cubic nickel disilicide (NiSi₂) (No. 225), Ti_Si center; DFT-r2SCAN (remark: not checked against measurements; the real crystal may never be dilute in its defects); formation energy relative to the most stable Ti site in the extreme Ni-rich limit, where a native defect has zero formation energy 0.00 eV; formation energy relative to the most stable Ti site in the extreme Si-rich limit, where a native defect has zero formation energy 0.55 eV; relative formation energy of Ti (most stable site = 0) at chemical potentials midway between the two limits 0.10 eV
amorphous Ga-Zn oxide (Ga:Zn = 1:1), H on metal at an O vacancy holding one H (charge +1); DFT-r2SCAN (remark: such values missed their lab check, which had only other elements; a learned potential made the glass; some sites include a lasting rearrangement of the glass); mean abs(C_Q) for ²H over 6 sites 0.068 MHz; minimum magnitude of the ²H quadrupolar coupling constant C_Q over 6 sites 0.053 MHz; ²H quadrupole coupling e²qQ/h (C_Q), largest magnitude among 6 sites 0.106 MHz; ²H C_Q magnitude std. dev. (1σ, 6 sites) 0.019 MHz
clean Si0.25Ge0.75(001)-2×1, band of the symmetric Ge-H stretch of GeH3 bonded to Si (one mode per cell) at the reacting site after the step GeH4(g) → GeH3* + H* (at the two atoms of one dimer (bare Si and bare Si)), cell area 2.5 nm²; DFT-PBEsol (remark: the product may have lower forms); d_avg of the bonds involved in the stretching mode 1.538 angstrom
reaction Mo(PhEt)2* → Mo(cyclo[C(CHCH3)CHCHCHCHCH])(PhEt)* + H* on Mo(110) precovered with 4.6 CN per nm², 1.75 nm² cell, PhEt: ethylbenzene; harmonic transition-state theory on optB88-vdW//rev-vdW-DF2 (remark: the same calculation in rev-vdW-DF2 missed its lab check on clean surfaces' barriers); log10 of the forward rate coefficient in s⁻¹ at 200 °C 7.2; log10 of the forward rate coefficient in s⁻¹ at 300 °C 8.2; log10 of the forward rate coefficient in s⁻¹ at 400 °C 8.9; log₁₀(k_−1/s⁻¹), reverse step, per site with θ = 1 for each reacting adsorbate, T = 300 °C 5.0
Pt(CH3)2(CO)2 adsorbed on Si-terminated PtSi(011) (axes b < a < c); r2SCAN+rVV10//rev-vdW-DF2 (remark: the same calculation in rev-vdW-DF2 missed its lab check on binding energies); harmonic free energy of adsorption at 10 Pa and 200 °C -0.26 eV; harmonic free energy of adsorption at 10 Pa and 300 °C 0.02 eV; harmonic free energy of adsorption at 10 Pa and 400 °C 0.30 eV
HfO2/SiO2 on Si(110), Si dangling bond (backed by three Si, a centre of the Pb family) near the interface, 0.9 Å into the Si from interface 1, the upper (110) face of Si against SiO2; HISS (remark: one site in one model; one charge is only metastable; the same calculation in HSE06 failed its lab check); thermodynamic transition level ε(0/-1) relative to the Si valence band maximum 1.59 eV
O vacancy near the interface of SiO₂ on a Si₀.₅Ge₀.₅(001) layer strained to the Si lattice, distance from interface 1 into Si₀.₅Ge₀.₅ = 0.3 Å, 2 bonds to Si; TASK (remark: one site in one model; shallow levels aren't counted); equilibrium defect charge state across the full band gap of Si₀.₅Ge₀.₅ 0.00 e
B/P co-doped amorphous silica (3 B and 2 P per 14 Si, Si₂₈B₆P₄O₇₅ supercell), reaction B-O + HCl → B-Cl + H-O of one molecule with one B-O bond, at one 1.35 Å bond picked for a low product, with the attacked B bonded to 3 O, and the leaving O to 1 B and 1 Si at an angle of 134° to the bond, at the transition state; r2SCAN+rVV10 (remark: the glass is a bond-switching model; the attacked bond doesn't fully break); Bader charge on the attacked B atom 2.42 e; net Bader charge on the departing O -1.54 e; Bader charge of the chlorine from the molecule -0.72 e; partial charge (Bader) on the transferred H 0.67 e
ZnO (hexagonal, P63mc) with 6.25% Zr occupancy on the Zn site (2.6×10²¹ cm⁻³), periodic dopants in charge state q = 0, undoped lattice parameters from r2SCAN, w/o SOC; TASK on r2SCAN geometries (remark: not checked against measurements); Fermi level relative to the conduction band minimum of the undoped host at the same electron concentration with a jellium background 2.439 eV
one Ru adatom on a bare (001)-oriented surface of the tetragonal W₂N polymorph with the β-Mo₂N crystal structure; RPBE (remark: the same calculation in r2SCAN+rVV10 missed its lab check on metal adatoms; the adatom is metastable, as it's lower once it enters or rearranges the surface; the surface is metastable, as it has a lower form); adsorption energy relative to the free atom (negative = bound) -5.115 eV
Fe (single atom) / pristine free-standing graphene; RPBE on r2SCAN+rVV10 geometries (remark: not checked against measurements; assumes that the spin changes freely); activation energy for penetration of the sheet from the site where it lands 6.44 eV
gaseous CH3I, name: iodomethane; ωB97X-D3(BJ); vibrational zero-point energy 1.007 eV; minimum harmonic frequency ω_min 580 cm-1; harmonic wavenumber of the highest-frequency mode 3224 cm-1